clean Al(100) surface after addition of 3.1 Cl/nm², recoil ejection of AlCl from the surface, kick along the outward normal to the group fragment of 1 Al and 1 Cl as a whole, which has 1 Al-Al and 2 Al-Cl bonds to the surface and whose Al lies 1.87 Å below the highest atom, 1.27 nm² cell at 0 K by r²SCAN → length of its Al-Al bond to the surface (before the kick) 2.53 Å, mean length of its Al-Cl bonds to the surface before the kick 2.27 Å, pre-kick Al-Cl bond length in the group 2.10 Å, initial net Bader charge of the group 1.00 e, Bader effective charge of the struck aluminum atom before momentum transfer 1.80 e, average QTAIM charge of the Al atoms directly bonded to it before the impulse -0.22 e
an adlayer of CN on Al/Cu-terminated η2-CuAl(001) (axes b < c < a), 1.23 nm² cell by optB88-vdW//rev-vdW-DF2 (remark: not checked against measurements) → Ē_f per adsorbate (θ = 0.8 nm⁻², zero of energy: CH4(g), NH3(g), H2(g)) 1.67 eV, Ē_f per adsorbate (θ = 4.1 nm⁻², zero of energy: CH4(g), NH3(g), H2(g)) 1.79 eV
hafnium mononitride (Fm-3m, No. 225), Be diffusion by exchange with a vacancy, on the Hf sublattice, in a pair with one Hf vacancy by optB86b-vdW on r²SCAN geometries (remark: the same calculation in r2SCAN missed its lab check) → extrinsic diffusion activation energy (fixed vacancy concentration) 3.18 eV
diamond cubic silicon, complex of substitutional In and Fe in an interstitial position (In_Si–Fe_i), spin-polarized, total moment 4 μB at charge state +1 and 3 μB at charge state 0 by HSE06 → offset ΔQ of the potential energy curve minima for charge states +1 and 0 1.21 amu^½ Å, largest atom displacement on changing charge state, +1/0 0.07 Å
Pd(111) with 1.0×10¹⁴ cm⁻² Cl adsorbed on the terrace, etch step *PdCl + *Cl → PdCl2(g) (the Pd is an adatom, and takes Cl from the terrace), 1.05 nm² surface cell by rev-vdW-DF2//r²SCAN+rVV10 (remark: not checked against measurements; a higher saddle may lie on the way; its electronic state is in doubt) → Ea 0.08 eV, transition-state energy relative to the adsorbed products 0.37 eV
tetragonal germania, Ge-site Cd (Cd_Ge), spin-polarized, total moment 2 μB at charge state 0 and 1 μB at charge state -1 by HISS → offset ΔQ of the potential energy curve minima for charge states 0 and -1 0.95 amu^½ Å, largest atom displacement on changing charge state, 0/-1 0.08 Å
near-interface H interstitial in SiO2/Ge(001), 7.2 Å into the Ge from interface 2, bonded to 2 Ge at charge +1 and to 1 Ge at charge -1, EF at the Ge VBM, vs. H2 molecules by HSE06 (remark: one site in one model; not checked against measurements) → defect formation energy in charge state +1 1.22 eV, defect formation energy in charge state 0 1.69 eV, defect formation energy in charge state -1 1.95 eV
hafnium diboride (P6/mmm, No. 191), O in an interstitial position (O_i), energetically favored site, oxygen surrounded by 1 B, supplied by H2O decomposition giving off H2 by r²SCAN+rVV10 on rescaled r²SCAN geometries (remark: not checked against measurements) → solution energy without ZPE correction 4.26 eV, E_sol incl. r2SCAN ZPE 4.09 eV
amorphous In-Ga-Zn-O (In:Ga:Zn = 2:1:3), O atom (neighbours Zn at 1.94 Å (which has 4 O), Ga at 1.99 Å (5 O), Zn at 2.16 Å (5 O), In at 2.27 Å (6 O)), sample 6, generated by quenching, no defect introduced, smeared by 1 eV, energy axis anchored to the peak position measured for ZnO by r²SCAN with a full core hole (remark: such values missed their lab check; a learned potential made the glass) → oxygen K-edge XAS onset (0.25 Mb cross-section threshold) 532.00 eV, normalized first moment of the O K-edge XAS spectrum over 528–548 eV 538.43 eV, position of the 1st of 2 absorption peaks at the O K edge 533.9 eV, O K-edge XAS peak position (peak 2 of 2) 538.6 eV
additional molybdenum atom in the amorphous SrTiO3 matrix, lowest-energy site per supercell, averaged over supercells by PBEsol on r²SCAN geometries (remark: not checked against measurements; a learned potential made the glass) → transition level ε(+/0) measured from the VBM 2.41 eV
amorphous In-Ga-Zn-O (In:Ga:Zn = 3:2:1), Ga atom (neighbours O at 1.85, 1.87, 1.88 and 2.24 Å; H at 1.71 Å; nearest metal In at 3.02 Å; 1.71 Å from the defect) at an O vacancy holding two H (charge 0; as two H on metals; the missing O was bonded to 1 In and 2 Ga; nearest metals Ga at 2.1 Å, In at 2.1 Å, Ga at 2.4 Å, Ga at 3.2 Å and In at 3.7 Å) by r²SCAN (remark: such values missed their lab check; a learned potential made the glass) → C_Q(⁷¹Ga) -5.1 MHz, electric-field-gradient (EFG) asymmetry η 0.59
bare Ir(111), band of the bend of CH bonded to two C and Pt (mixed with the C-C stretch of CH bonded to two C and Pt; the 2nd highest in wavenumber of 4 such; one mode per cell) at the reacting site after the step Pt(MeCp)Me3 → C9H15Pt* + H* (Pt(MeCp)Me3 dissociates at a C-H bond of the ring's methyl), 1.0 nm² cell by PBEsol (remark: not checked against measurements; the product may have lower forms) → infrared intensity I⊥ (per cell, field perpendicular to the surface plane) 0.1 km/mol
SiO2/4H-SiC(11-20) stack, Si atom (bonded to 3 O at 1.61 to 1.72 Å and 1 C at 1.79 Å; 3.0 Å from the defect's centre; 0.4 Å into the amorphous SiO2 from the interface) at Si on C's site (charge +2; 2.6 Å into the 4H-SiC from the interface) in a stack by r²SCAN ΔSCF on HSE06 geometries (remark: atoms' shifts narrowly missed their lab check; one small model of the interface; includes a wider rearrangement of the stack; atoms move off their sites; the frozen core made Si's shifts 12% too large in test molecules; includes this model's interface dipole; not converged with the cell's size) → Si 2p CLS vs. the mean BE inside defect-free 4H-SiC 3.39 eV
the gas-phase ligand exchange BH2CH3 + SiH4 → BH3 + SiH3CH3 by PBE0-D3(BJ)//ωB97X-D3(BJ) (remark: not checked against measurements) → H(products) − H(reactants) at 298 K 17.6 kJ/mol
diffusion of the O interstitial or interstitialcy along the (10-11) twin boundary in WC-type TaN by PBEsol (remark: not checked against measurements) → ΔEm ([1-210]) 3.47 eV, ΔEm ([10-1-2]) 3.47 eV, lowest-direction migration energy relative to bulk -0.13 eV, migration barrier in the easiest direction minus the bulk's, plus the segregation energy -3.35 eV
amorphous In-Ga-Zn oxide (In:Ga:Zn = 5:1:6), 12 non-hydroxyl O atoms (those within 4 Å of the defect) at interstitial H (charge -1; as a hydroxyl; nearest metals Zn at 2.2 Å, Zn at 2.4 Å, In at 2.5 Å, Zn at 2.7 Å and In at 2.7 Å) by r²SCAN (remark: not checked against measurements; a learned potential made the glass; it may ionize in a larger cell; metals trap two of the electrons, and in HSE06 such forms are almost never as stable as charge +1; without the cell's charged background, about 0.2 eV higher per unit of positive charge) → average initial-state O 1s BE shift vs. the same atoms in the defect-free cell -0.03 eV